Calculated properties

When Al6AsBSb6 (R3m) is calculated with DFT (PBEsol), the min. optical phonon freq. at Γ (imag. as negative) is 29.01 1/cm.

We ran DFT (PBEsol) on Cd4HgSe2Te3 (R3m) and found that its min. optical phonon freq. at Γ (imag. as negative) is 17.93 1/cm, its directionally averaged lattice thermal conductivity κL at 300 K is 1.928 W/(m K), its κL (⊥ c, 300 K) is 2.231 W/(m K) and its directionally averaged lattice thermal conductivity at 300 K without isotope scattering is 1.943 W/(m K).

When SrCa3Pb6Ga2 (R3m) (on the lattice of SrCa3Mg6Ga2) is calculated with DFT (r2SCAN), the min. optical phonon freq. at Γ (imag. as negative) is -40.03 1/cm.

When D019 Co3Mo is calculated with DFT (r2SCAN), the min. optical phonon freq. at Γ (imag. as negative) is 130.1 1/cm.

We ran GFN1-xTB (tight binding) on Al5P3As2 (I-4m2) and found that its min. optical phonon freq. at Γ (imag. as negative) is 63.92 1/cm.

We ran PET-MAD-S 1.6 (machine-learned potential) on Ba3SSe2 (P-3m1) and found that its min. optical phonon freq. at Γ (imag. as negative) is 60.20 1/cm, its directionally averaged lattice thermal conductivity κL at 300 K is 4.721 W/(m K), its κL (⊥ c, 300 K) is 4.823 W/(m K), its lattice thermal conductivity parallel to c (300 K) is 4.518 W/(m K) and its directionally averaged lattice thermal conductivity at 300 K without isotope scattering is 4.780 W/(m K).

When In2SnO5 (Cmcm) is calculated with PET-OMAD-S (machine-learned potential), the min. optical phonon freq. at Γ (imag. as negative) is 84.67 1/cm.

When SrZn5 (P6/mmm) is calculated with vdW-DF2, the min. optical phonon freq. at Γ (imag. as negative) is 54.81 1/cm.